Simulation summary

- CoPt5P (P4/mmm): r²SCAN elastic shear modulus 83 GPa, Young's modulus (Y) 223 GPa